{"formula": "ordered Ba0.5Sr0.5AgIn", "sg": "P-3m1, no. 164", "xc": "DFT-r2SCAN", "atomic volume [Å3/atom]": 30.6}
{"formula": "weberite-type AlZnNa2F7", "xc": "DFT-r2SCAN", "minimum Al–F interatomic distance [Å]": 1.80, "minimum Zn–F interatomic distance [Å]": 1.99, "minimum Na–F interatomic distance [Å]": 2.21}